Computed values

Calculations on a neutral Xe interstitial in Hf5IrGa2 [Fmmm] (32-atom cell) with HISS yield a density of states within about 0.4 eV of the Fermi level of 0.574 states/eV per atom.
With r2SCAN meta-GGA, we obtain for a neutral Ga vacancy (5-fold site) in LaRhNiGa2 [P4/nmm] (30-atom cell) a density of states within about 0.4 eV of the Fermi level of 0.549 states/eV per atom.
Calculations on a neutral Ba vacancy (site 2 of 3) in Ba7Bi3O2 [I4/mmm] (24-atom cell) with r2SCAN-L yield a density of states within about 0.4 eV of the Fermi level of 0.040 states/eV per atom.
With HSEsol, we obtain for a Ga substitutional on As (Ga<sub>As</sub>) in Sc<sub>4</sub>AsS<sub>4</sub> [I4/m, tetragonal] (substituted fraction x = 1/4) a density of states within about 0.4 eV of the Fermi level of 0.240 states/eV per atom.
Calculations on intermetallic Ta<sub>2</sub>W<sub>3</sub>Mo<sub>2</sub> [C2/m, monoclinic] with HSE06 hybrid DFT yield a density of states within about 0.4 eV of the Fermi level of 0.371 states/eV per atom.
With MVS, we obtain for SrMg4La5 [P4/mmm] a density of states within about 0.4 eV of the Fermi level of 1.028 states/eV per atom.
Calculations on a neutral Co vacancy (V<sub>Co</sub>) in intermetallic Co<sub>3</sub>Ni [P6<sub>3</sub>/mmc, hexagonal] (24-atom supercell) with vdW-DF2 yield a density of states within about 0.4 eV of the Fermi level of 1.021 states/eV per atom, a spin polarisation near the Fermi level of -53.45 %, a net spin moment of the cell of 30.34 μB and a largest spin moment on one atom of 1.636 μB.
With r2SCAN meta-GGA, we obtain for intermetallic RuCuAl<sub>4</sub> [P4/nbm, tetragonal] a density of states within about 0.4 eV of the Fermi level of 0.389 states/eV per atom.
With r2SCAN+rVV10, we obtain for a S substitutional on C (S<sub>C</sub>) in rhombohedral Ni<sub>3</sub>C (substituted fraction x = 1/8) a density of states within about 0.4 eV of the Fermi level of 0.572 states/eV per atom.
With HLE17, we obtain for Al substituting for Sn (10-fold site) in Pt2Sn3 [P63/mmc] (4.17% Al) a density of states within about 0.4 eV of the Fermi level of 0.345 states/eV per atom.
With r2SCAN meta-GGA, we obtain for a Re substitutional on Hf (Re<sub>Hf</sub>) in Hf<sub>2</sub>Ge (hafnium germanide) [I4/mcm, tetragonal] (substituted fraction x = 1/16) a density of states within about 0.4 eV of the Fermi level of 0.407 states/eV per atom.
Calculations on Hf<sub>2</sub>Te<sub>3</sub>Se [Pm, monoclinic] with r2SCAN+D3(BJ) yield a density of states within about 0.4 eV of the Fermi level of 0.162 states/eV per atom and an energy of mixing from HfSe2 and HfTe2 in the R-3m structure of 7.615 meV/atom.